{"compound": "ZnPSeS2", "space_group": "C2/m, #12", "system": "isolated sheet, 1-layer-thick film", "method": "r2SCAN+D3(BJ)", "electron affinity χ [eV]": 3.67}
{"compound": "Ga3N2P(1 0 0) surface", "space_group": "C2, #5", "system": "thickness t = 15.2 Å", "method": "WC", "electron affinity χ [eV]": 4.43}
{"compound": "AgSbS2(0 1 0) surface", "space_group": "P2/c, #13", "system": "thickness t = 11.4 Å", "method": "DFT (r2SCAN)", "electron affinity χ [eV]": 3.65}
{"compound": "ScAgTe2(1 0 0) surface", "space_group": "P-421m, #113", "system": "thickness t = 13.4 Å", "method": "BEEF-vdW", "electron affinity χ [eV]": 4.89}